{"formula": "rhenium triiodide", "sg": "#59", "xc": "r2SCAN+rVV10", "density [g/cm³]": 6.95, "energy above competing phases [meV/atom]": 154, "cohesive energy [eV/atom]": 3.01, "observed": "ReI3 (phase not stated): density 6.37 g/cm³"}
{"formula": "LiIrPd3Zn3", "sg": "#67", "xc": "DFT (r2SCAN)", "volume [Å³ per atom]": 14}
{"formula": "Ir2Te3S", "sg": "P63/mmc", "case": "no spin", "xc": "r2SCAN+rVV10", "computed band gap [eV]": 0.0}
{"formula": "3R-LaCuO2", "case": "neutral vacancy on the Cu sublattice", "xc": "DFT (r2SCAN)", "change of the net moment by a vacancy [μB]": 0.96}
{"formula": "ZnMn3Al8O16", "sg": "#115", "xc": "r2SCAN+U", "formation energy [eV per atom]": -3.0}
{"formula": "hexagonal zirconium monoxide", "case": "(10-11) surface plane", "xc": "DFT (PBEsol)", "work function [eV]": 3.2}
{"formula": "MgHfAs2", "sg": "R-3m", "case": "(10-14) surface", "xc": "DFT (PBEsol)", "surface energy [J/m²]": 0.6}
{"formula": "AgGe10O16", "sg": "C2", "xc": "DFT (r2SCAN)", "formation energy [eV per atom]": -1.5}
{"formula": "Ni8Cr2O11", "sg": "#2", "xc": "r2SCAN+U", "largest atomic moment [μB]": 2.47, "magnetisation [T]": 0.00, "lead of parallel spins over the best other order [meV per magnetic atom]": -63}
{"formula": "Ta2Ir2GaAs", "sg": "#122", "case": "(112) surface plane", "xc": "DFT (r2SCAN)", "remark": "may be polar", "surface energy [J/m²]": 2.1}
{"formula": "BiMnO(PO4)", "sg": "#14", "xc": "r2SCAN+U", "shear modulus [GPa]": 40, "Young's modulus [GPa]": 103}
{"formula": "YBi3S6", "sg": "#166", "xc": "r2SCAN+rVV10", "formation energy [eV per atom]": -0.9}
{"formula": "Sc6B8NF", "sg": "#156", "xc": "DFT (PBEsol)", "mean surface energy of the equilibrium shape [J/m²]": 1.11, "share of the equilibrium shape on its main form of face [%]": 70, "flatness of the equilibrium shape": 4.72, "elongation of the equilibrium shape": 1, "sphericity of the equilibrium shape": 0.64, "formation energy of a 5 nm particle [eV per atom]": -1.103}
{"formula": "boron oxide", "sg": "#1", "xc": "hybrid DFT (HSE06)", "computed band gap [eV]": 7.8, "observed": "B2O3 (α, hexagonal, P3121): band gap 9.0 eV"}
{"formula": "LiHgGaGeP4", "sg": "#82", "xc": "r2SCAN+rVV10", "volume [Å³ per atom]": 24}
{"formula": "SrAg2GeS4", "sg": "#121", "xc": "hybrid DFT (HSE06)", "computed least direct gap [eV]": 1.93}